Computed values

* Cd2SnSiAs4 (No. 82): hybrid DFT (HSE06) ΔH_f -0.18 eV atom⁻¹
* K2GaAlO4 (No. 61): DFT (r2SCAN) ΔH_f -2.43 eV atom⁻¹
* TaRe2B (No. 82): DFT (r2SCAN) ΔH_f -0.29 eV atom⁻¹
* Ba15O14 (No. 69): optB86b-vdW ΔH_f -2.64 eV atom⁻¹
* SrCoRhO4 (Pnma): DFT (r2SCAN) ΔH_f -1.68 eV atom⁻¹
* Mg5HfTa2N8 (No. 2): HSEsol ΔH_f -1.36 eV atom⁻¹
* Sc6Ir2O (P21/c): DFT (r2SCAN) ΔH_f -1.29 eV atom⁻¹
* MgZnO2 (Cmmm): DFT (r2SCAN) ΔH_f -2.22 eV atom⁻¹